{"compound": "orthorhombic SiSn", "space_group": "Pmna", "system": "(100) surface, 6.3-Å-thick slab passivated with hydrogen", "method": "HSEsol+SOC", "remark": "doubtful: this k-mesh is coarse for a metal", "ionization energy [eV]": 5.02}
{"compound": "aluminum nitride", "method": "HSE06", "onset of strong absorption (10 per μm) [eV]": 6.739, "reflectance at 589 nm [%]": 11.27, "refractive index at 589 nm": 2.011, "extinction coefficient at 589 nm": 0.000, "refractive index at 193 nm": 2.494, "extinction coefficient at 193 nm": 0.124, "expt.": "refractive index 2.2"}